{"formula": "InAl₅As₆", "sg": "P3m1, No. 156", "case": "+1.2% shear, axes [11̄00] and [112̄0]", "xc": "PBEsol", "remark": "without LO-TO splitting", "ω_max(Γ) [cm-1]": 379}
{"formula": "NbMo", "sg": "R3̄m, No. 166", "xc": "PBEsol", "remark": "without LO-TO splitting", "ω_max(Γ) [cm-1]": 234}
{"formula": "Ba₂SnAs₂", "sg": "Cmc2₁, No. 36", "xc": "MACE-MPA-0 (machine-learned potential)", "remark": "without LO-TO splitting", "ω_max(Γ) [cm-1]": 166}
{"formula": "Hf5SiN8", "sg": "R-3m", "xc": "PET-OMAD-S (machine-learned potential)", "remark": "without LO-TO splitting", "ω_max(Γ) [cm-1]": 837}
{"formula": "Al₂Pb", "sg": "P3̄m1, No. 164", "xc": "PET-MAD-S 1.6 (machine-learned potential)", "remark": "without LO-TO splitting", "ω_max(Γ) [cm-1]": 292}
{"formula": "PbCdTe2", "sg": "P-4m2", "xc": "PBE", "remark": "without LO-TO splitting", "ω_max(Γ) [cm-1]": 121}
{"formula": "1T-PtSe2", "sg": "P-3m1", "xc": "r²SCAN+rVV10", "remark": "doubtful: it relaxed to a cell whose proportions differ from the given one's by over 8%; without LO-TO splitting", "ω_max(Γ) [cm-1]": 227}
{"formula": "Na2AuP", "sg": "Cmcm", "xc": "PET-MAD-S 1.6 (machine-learned potential)", "remark": "without LO-TO splitting", "ω_max(Γ) [cm-1]": 345}
{"formula": "KLiH₂S₂", "sg": "P4̄m2, No. 115", "case": "under 4 GPa", "xc": "PBEsol", "remark": "without LO-TO splitting", "ω_max(Γ) [cm-1]": 2458}
{"formula": "SrMg₂ Laves phase", "case": "in the BaMg₂ lattice", "xc": "MACE-MPA-0 (machine-learned potential)", "remark": "without LO-TO splitting", "ω_max(Γ) [cm-1]": 191}
{"formula": "rock-salt SrTe", "xc": "MACE-MPA-0 (machine-learned potential)", "remark": "without LO-TO splitting", "ω_max(Γ) [cm-1]": 110}
{"formula": "ScTaB₄", "sg": "Pmmm, No. 47", "xc": "MACE-MPA-0 (machine-learned potential)", "remark": "without LO-TO splitting", "ω_max(Γ) [cm-1]": 805}